Computed values

Formula & Symmetry & Case & Functional & Remark & Net moment [μB/atom] \\
\hline
CuMoO$_{4}$-III & - & - & PBEsol+SOC & not the ground state & 0.15 \\
Ca$_{2}$MnN$_{2}$ & C2/m, No. 12 & - & SOGGA & not the ground state & 0.20 \\
C$_{2}$N$_{2}$NbTi$_{3}$ & Pmm2, No. 25 & - & PBEsol+SOC & - & 0.08 \\
Cu$_{2}$NiO$_{2}$ & R-3m, No. 166 & - & PBEsol+SOC & - & 0.20 \\
ordered VS$_{1.5}$Se$_{0.5}$ & Pm, No. 6 & - & rVV10 & - & 0.29 \\
Mn$_{2}$O$_{6}$Y & P-31m, No. 162 & - & optB88-vdW & - & 0.56 \\
F$_{6}$NiSn & R-3, No. 148 & at a pressure of 10 GPa & PBEsol+SOC & - & 0.25 \\
Co2Al2SiGe & Imma & - & rev-vdW-DF2 & - & 0.13 \\
FeIr$_{4}$ & R-3m, No. 166 & - & BLYP & - & 0.52 \\
Co4AlIn2Ge & Pmmm & +4.5% biaxial strain in the (001) plane & GAM & - & 0.38 \\
FeAl & Imma & at 2 GPa & DFT (PBEsol) & - & 0.79 \\
Fe$_{2}$LaO$_{9}$RuSr$_{2}$ & P-3m1, No. 164 & - & vdW-DF-C09 & - & 0.62 \\
GeRu & P6/mmm, No. 191 & at the lattice parameters of FeGe & r²SCAN-L & - & 0.24 \\
Hf$_{3}$N$_{4}$V & Pmmm, No. 47 & - & HSE06 hybrid DFT & - & 0.26 \\
Co$_{2}$SnZn & Fm-3m, No. 225 & - & HSE06 hybrid DFT & - & 0.84 \\
Ga$_{2}$NiRh$_{3}$ & P-3m1, No. 164 & under +0.75% shear between [0001] and [11-20] & HISS & - & 0.33 \\